Calculated properties

GFN1-xTB (tight binding) predicts that In2GaAlP4 (space group Pm) (-3% uniaxial strain along [010]) has a volume of 23.6 A^3/atom.

PBEsol predicts that GaAl4As3N2 (space group R3m) has a bulk elastic modulus of 90 GPa.

PET-OMat-S (machine-learned potential) gives Mg2GeSe4 (space group I-42m, No. 121) (remark: without LO-TO splitting) a highest optical phonon frequency at Γ of 277 1/cm.

PBEsol predicts that CaAg3B (space group P-6m2, No. 187) (lattice parameters set to CaPt3B values) has a ρ0 × λ (∥ c) of 5.728 10⁻¹⁶ Ω m².

PET-OMAD-S (machine-learned potential) gives B2 CoGa (+1% uniaxial deformation along [001]) a lowest zone-center optical phonon frequency (negative if imaginary) of 235.8 1/cm.

HSE06 gives antiperovskite Mn3HgN (space group Pm-3m, No. 221) (remark: not the ground state) an average DOS within approximately ±0.2 eV of the Fermi level of 0.098 states/eV per atom, a spin polarization P close to the Fermi level of 15.84 % and a maximum local spin moment of 3.952 Bohr magnetons.

EV93 predicts that CdIn2SiO6 (space group R-3) has a directional harmonic mean hole mass ⟨1/mh*⟩⁻¹ of 1.679 m_0.

r²SCAN gives NbPtAl2 (space group Cmmm, No. 65) a volume of 15.5 A^3/atom.